Calculated properties

the (110) NaZnSnBi surface (space group P2₁2₁2₁) was studied in r2SCAN, where its ionization energy equals 3.88 eV.
Within r2SCAN, the (101̄) BaPb₂Si₃O₉ surface (space group C2/c) is found to have an ionization energy of 6.25 eV.
the (111) Ba₂HgGe surface (space group Fm3̄m) was studied in r2SCAN, where its ionization energy equals 2.31 eV.
the (100) GdAgTi₂O₆ surface (space group Pmc2₁) was studied in r2SCAN, where its ionization energy equals 5.77 eV.
the (010) monoclinic Ga₂Se₃ surface was studied in r2SCAN, where its ionization energy equals 5.67 eV.
the (101̄4) KCd₄P₃ surface (space group R3̄m) was studied in r2SCAN+rVV10, where its ionization energy equals 3.85 eV.
the (0001) ordered W₀.₅Mo₀.₅S₂ surface (space group R3̄m) was studied in r2SCAN+rVV10, where its ionization energy equals 5.41 eV.
The (110) surface of Pb2Si3O6(TeO3)2 (space group P213) was studied in r2SCAN, where its ionization energy equals 5.97 eV.
The (11-1) surface of GaRuO4 (space group P21/c) was studied in r2SCAN, where its ionization energy equals 7.01 eV.
Within r2SCAN+U, the (201) Ni₃MnO₄ surface (space group Cmmm) is found to have an ionization energy of 4.29 eV.
The (100) surface of MgSiTeO6 (space group P42nm) was studied in r2SCAN, where its ionization energy equals 8.18 eV.
The (0001) surface of Mg3As2I12 (space group P622) was studied in r2SCAN, where its ionization energy equals 6.70 eV.
the (010) Zn₂GaGeI₃ surface (space group Pmm2) was studied in r2SCAN, where its ionization energy equals 6.33 eV.
the (116) La₂MoO₆ surface (space group I4₁/acd) was studied in r2SCAN, where its ionization energy equals 6.33 eV.
Within r2SCAN, the (100) surface of Cu2Zn2SiS2Cl2 (space group I-4m2) is found to have an ionization energy of 5.31 eV.
the (101) Bi₈TiF₆ surface (space group P4/nmm) was studied in r2SCAN, where its ionization energy equals 4.87 eV.
the (111) Sr₂HgGe surface (space group Fm3̄m) was studied in r2SCAN, where its ionization energy equals 2.59 eV.
the (100) CaGdTiTaO₇ surface (space group Imma) was studied in r2SCAN, where its ionization energy equals 5.62 eV.
the (110) CuMg₂AlS₄ surface (space group Pmn2₁) was studied in r2SCAN, where its ionization energy equals 5.38 eV.
Within r2SCAN+rVV10, the (101̄) Bi₂Sn₃Te₆ surface (space group C2/m) is found to have an ionization energy of 4.64 eV.
the (100) Cs₂GeO₃ surface (space group Cmcm) was studied in r2SCAN, where its ionization energy equals 3.49 eV.
the (0001) ScInS₂ surface (space group R3̄m) was studied in r2SCAN+rVV10, where its ionization energy equals 4.70 eV.
The (11-1) surface of Tl2Sn2S5 (space group C2/c) was studied in r2SCAN+rVV10, where its ionization energy equals 5.70 eV.
Within r2SCAN+U, the (3-10) surface of NaAg3Bi2Ni4V6O24 (space group P-1) is found to have an ionization energy of 6.71 eV.